β-phase Si$_3$N$_4$(0001) with surface group densities of 6.0 nm⁻² (NH$_2$) and 6.0 nm⁻² (NH), reaction N-H* + SiMe3(NMe2) → N-SiMe2(NMe2)* + CH4 (first ligand exchange), 1.50 nm² surface cell by r²SCAN+rVV10 → bond distance of the new Si-N bond in the product state 1.72 Å
silicon (100)-(2×1) surface passivated with one NH$_2$ and one H per dimer, NH$_2$ groups in a line on one side of the dimer row, reaction N-H* + SiH2Cl2 → N-SiH2Cl* + HCl (first ligand exchange), 1.18 nm² surface cell by r²SCAN+rVV10 → bond distance of the new Si-N bond in the product state 1.70 Å
methyl-functionalized amorphous SiO$_2$ (model of SiOCH) with 2.8 Si-CH$_3$/nm² and 1.4 OH/nm², reaction OH* + imidazole → N2C3H3* + H2O, 1.45 nm² supercell by r²SCAN+rVV10 (remark: one patch of a glass that a learned potential made; the slab may have a lower form) → product-state length of the newly formed Si–N bond 1.73 Å